DFT results

According to PBEsol, LiYTi2O6 in R3 (+1% uniaxial strain along [11-20], other dimensions held) (remark: doubtful) has an electron effective mass of 2.42 m_e.

According to PBEsol, YTiTaO6 in P-31c has an electron effective mass of 1.73 m_e.

At the LDA level, orthorhombic inverse perovskite Sr$_{3}$SiO (+6.75% shear strain between [010] and [001]) (remark: doubtful: the gap is so narrow that the bands may be inverted) shows an electron effective mass of 0.11 m_e.

According to r2SCAN+D3(BJ), BTe$_{3}$O$_{3}$F$_{15}$ in P6$_{3}$/m (-1.5% biaxial strain in the (0001) plane) has an electron effective mass of 1.10 m_e.

According to HSE12s, RbSc$_{2}$TlSe$_{4}$ in P$\bar{6}$m2 (on the lattice of RbY2TlSe4) (remark: doubtful) has an electron effective mass of 1.43 m_e.

At the r²SCAN level, ordered Hg$_{0.2}$Mg$_{0.8}$S in I$\bar{4}$ shows an electron effective mass of 0.32 m_e.

According to PBEsol, CdZn4S2Se3 in R3m (+1.2% biaxial strain in the (0001) plane) has an electron effective mass of 0.11 m_e.

At the PBEsol level, KInF$_{3}$ in R$\bar{3}$ (remark: doubtful) shows an electron effective mass of 0.66 m_e.

At the r2SCAN+D3(BJ) level, C$_{4}$H$_{3}$N$_{3}$ in Pc (+4.5% uniaxial strain along [001], other dimensions held) shows an electron effective mass of 3.63 m_e.

At the WC level, Mg$_{4}$PbSiO$_{8}$ in P3m1 shows an electron effective mass of 0.43 m_e.

At the HSE06+D3 level, 1T-PtS$_{2}$ shows an electron effective mass of 0.32 m_e.

According to r2SCAN+rVV10, C$_{10}$H$_{10}$O$_{4}$Se$_{2}$ in P$\bar{1}$ (remark: doubtful) has an electron effective mass of 1.71 m_e.

According to WC, delafossite AgAlO$_{2}$ in R$\bar{3}$m (+0.75% uniaxial strain along [11-20]) has an electron effective mass of 0.48 m_e.

According to PBEsol, SrO in Pm$\bar{3}$m has an electron effective mass of 0.49 m_e. When SrO (Fm-3m) is measured, the electron mass is 0.77 m_e (polaron, Hall mobility).

At the r2SCAN+rVV10 level, Ge$_{2}$H$_{12}$B$_{2}$N$_{2}$ in P2$_{1}$/c (at 2 GPa) shows an electron effective mass of 0.59 m_e.

According to r²SCAN, ZnCd$_{4}$Se$_{2}$Te$_{3}$ in Cm has an electron effective mass of 0.09 m_e.

At the PBEsol level, BaPbGa4O8 in Pm (on the lattice of BaPbAl4O8) shows an electron effective mass of 0.46 m_e.

At the rVV10 level, CO$_{2}$-III (at 8 GPa) shows an electron effective mass of 1.14 m_e.

According to HSE06, CsInSe in P4/nmm has an electron effective mass of 0.45 m_e.

At the HSE06+D3 level, Hf$_{4}$SnS$_{9}$Se in P3m1 shows an electron effective mass of 0.54 m_e.

At the vdW-DF-cx level, Pb$_{3}$H$_{4}$Br$_{2}$ in P$\bar{3}$m1 shows an electron effective mass of 0.85 m_e.

According to r²SCAN, ZnTe in P6$_{4}$22 (-3% biaxial strain in the (10-10) plane) has an electron effective mass of 0.09 m_e. Measurements on unstrained ZnTe (F-43m) find an electron mass of 0.12 m_e (weighted average over directions).

According to LDA, Na$_{2}$NbVS$_{4}$ in P$\bar{6}$m2 has an electron effective mass of 0.83 m_e.

At the HSE06 level, ordered Mg$_{0.5}$Zn$_{0.5}$O in I$\bar{4}$2d (+1.5% biaxial strain in the (001) plane, other dimensions held) shows an electron effective mass of 0.31 m_e.

According to r²SCAN, Zn$_{3}$SeTe$_{2}$ in C222 (+1.5% biaxial strain in the (001) plane, other dimensions held) has an electron effective mass of 0.08 m_e.

At the optB86b-vdW level, ordered W$_{0.75}$Mo$_{0.25}$S$_{2}$ in Imm2 (at 8 GPa) (remark: doubtful) shows an electron effective mass of 0.45 m_e.

At the rev-vdW-DF2 level, HfH$_{2}$Se$_{2}$ in C2/m (remark: doubtful) shows an electron effective mass of 0.44 m_e.

According to LDA, BSeS in P$\bar{1}$ has an electron effective mass of 2.02 m_e.

At the r2SCAN-L level, C$_{4}$H$_{11}$NO$_{2}$ in P2$_{1}$/c (at 3 GPa) shows an electron effective mass of 1.22 m_e.

According to r²SCAN, Na$_{2}$AlScTe$_{4}$ in P2/m (remark: doubtful: the gap is so narrow that the bands may be inverted) has an electron effective mass of 0.35 m_e.

According to r2SCAN+rVV10, SnGe$_{3}$Se$_{3}$Te in Pm (+1.12% shear strain between [010] and [100]) has an electron effective mass of 0.44 m_e.

According to PBEsol+D3, Rb$_{2}$SiAsP in Ima2 (on the lattice of K2SiAsP) has an electron effective mass of 0.61 m_e.